Computed values

HfZr₂Ti₂N₅ in No. 71 | WC (remark: doubtful: it includes the strain energy of another functional's geometry) | energy of mixing ΔE_mix (reference states: HfZr₄N₅ and HfTi₄N₅, both in space group Immm) 38.84 meV atom⁻¹